MgCdCu3Al (space group P63mc) by DFT (PBEsol) => lowest zone-center optical phonon frequency (negative if imaginary) 87.23 1/cm
AlRu<sub>4</sub>Nb (space group F-43m) by HSE06 hybrid DFT => lowest zone-center optical phonon frequency (negative if imaginary) -107.8 1/cm
PtCo<sub>6</sub>Rh (space group P-6m2) by DFT (PBEsol) => lowest zone-center optical phonon frequency (negative if imaginary) 101.6 1/cm
Bi<sub>2</sub>Zr<sub>3</sub>P (space group Cmcm) by PET-OMAD-S (machine-learned potential) => lowest zone-center optical phonon frequency (negative if imaginary) 39.09 1/cm
Nb<sub>2</sub>RuCu (space group P4/mmm) by PET-OMat-S (machine-learned potential) => lowest zone-center optical phonon frequency (negative if imaginary) 45.93 1/cm
Cd4Sn2STe5 (space group P3m1) by DFT (PBEsol) => lowest zone-center optical phonon frequency (negative if imaginary) 27.74 1/cm
CuHgScTe3 (space group Cm) by MACE-MPA-0 (machine-learned potential) => lowest zone-center optical phonon frequency (negative if imaginary) 29.03 1/cm
Hf<sub>3</sub>MgC (space group Pm-3m) by PET-MAD-S 1.6 (machine-learned potential) => lowest zone-center optical phonon frequency (negative if imaginary) 127.1 1/cm
ordered Zn<sub>0.75</sub>Hg<sub>0.25</sub>S<sub>0.5</sub>Se<sub>0.5</sub> (space group R3m) by Stillinger-Weber (force field) => lowest zone-center optical phonon frequency (negative if imaginary) 47.93 1/cm
IrLiRbF<sub>6</sub> (space group P312) by SevenNet-0 (machine-learned potential) => lowest zone-center optical phonon frequency (negative if imaginary) 50.80 1/cm
ZrNb<sub>4</sub>C<sub>4</sub> (space group I4/m) by PET-MAD-S 1.6 (machine-learned potential) => lowest zone-center optical phonon frequency (negative if imaginary) 160.3 1/cm
hcp Cu, (0001) biaxial strain, ε<sub>∥</sub> = +4.5%, ε<sub>⊥</sub> = 0 by GFN1-xTB (tight binding) => lowest zone-center optical phonon frequency (negative if imaginary) 61.15 1/cm